First-principles data

## amorphous HfO2 slab, bare before 2.5 HF per nm² were added, recoil ejection of OH from the surface, kick along the outward normal to the group OH as a whole, which has 3 O-Hf bonds to the surface and whose O lies 1.76 Å below the highest atom, 1.19 nm² cell at 0 K, one trajectory after a recoil of 8.592 eV
r2SCAN molecular dynamics results
remark: a learned potential made the glass
gain in potential energy (at 5.58 fs): 1.21 eV
gain in potential energy (at 11.76 fs): 3.19 eV
gain in potential energy (at 19.24 fs): 4.59 eV
gain in potential energy (at 27.98 fs): 5.08 eV
gain in potential energy (at 36.98 fs): 5.63 eV
gain in potential energy (at 48.85 fs): 6.18 eV